First-principles data

Calculations on Cs₃AuSn₄ (Pmmn) with DFT-r2SCAN yield a formation energy of -0.43 eV per atom.
Calculations on SrCo₂As₂ (I4/mmm) with DFT-r2SCAN yield a formation energy of -0.61 eV per atom.
With r2SCAN+U, we obtain for Rb₂CoF₆ (Fm-3m) a formation energy of -2.50 eV per atom.
With DFT-r2SCAN, we obtain for La3SnC (Pm-3m) a formation energy of -0.62 eV per atom.
With r2SCAN+rVV10, we obtain for CI₄ (I-42m) a formation energy of 0.55 eV per atom.
With DFT-r2SCAN, we obtain for U₂Pt₂In (P4/mbm) (spin-restricted) a formation energy of -0.49 eV per atom.
Calculations on RbTlO2 (R-3m) with DFT-HSE06 yield a formation energy of -0.90 eV per atom.
With DFT-r2SCAN, we obtain for KSn₂IrS₆ (P-31m) a formation energy of -0.80 eV per atom.
With DFT-r2SCAN, we obtain for CdMn₇O₁₂ (Im-3) a formation energy of -1.98 eV per atom.
With DFT-r2SCAN, we obtain for AlBO₃ (R-3) a formation energy of -2.76 eV per atom.
With DFT-r2SCAN, we obtain for Ni₂MnGe (I4/mmm) a formation energy of -0.29 eV per atom.
With r2SCAN+rVV10, we obtain for Rb₂CuInBr₆ (R3) a formation energy of -1.27 eV per atom.
Calculations on LuCd2NbO6 (R-3) with DFT-HSE06 yield a formation energy of -2.33 eV per atom.
With DFT-r2SCAN, we obtain for ZrB₃ (R-3m) a formation energy of -0.40 eV per atom.
With DFT-r2SCAN, we obtain for Y₂Fe₃NiGe₂Si₂ (C2) a formation energy of -0.57 eV per atom.
Calculations on TlFeTe₂ (C2/m) with r2SCAN+rVV10 yield a formation energy of -0.19 eV per atom.